According to r²SCAN+rVV10, orthorhombic Na₂BaH₄ (space group Cmcm, #63) has a volume of 16.4 Å³/atom.